* Ag₂BrI, free-standing 2D crystal, 2L, θ = 180°, I atop Ag: HSE06@PBE (remark: doubtful) valence band maximum below the vacuum level 6.8 eV
* Sb₂SSe₂, free-standing 2D crystal: HSE06+D3 valence band maximum below the vacuum level 5.8 eV
* Sb₂S₂Te, free-standing 2D crystal, 2L, θ = 180°, S atop S: r2SCAN+D3(BJ) valence band maximum below the vacuum level 5.9 eV
* Te₂Se, free-standing 2D crystal: LDA (remark: doubtful) valence band maximum below the vacuum level 5.8 eV
* cadmium dibromide, free-standing 2D crystal, 2L, θ = 180°, Br atop Cd: r2SCAN+D3(BJ) valence band maximum below the vacuum level 7.6 eV
* Po₂Bi₂S, free-standing 2D crystal, 2L, θ = 180°, Po atop Po: MS0 valence band maximum below the vacuum level 4.8 eV
* SrH₂S₂, free-standing 2D crystal, parallel bilayer, H-on-S stacking: r2SCAN+rVV10 valence band maximum below the vacuum level 5.5 eV
* neptunyl difluoride, free-standing 2D crystal, bilayer, 0° twist, O atop O: PBEsol+U+SOC valence band maximum below the vacuum level 9.3 eV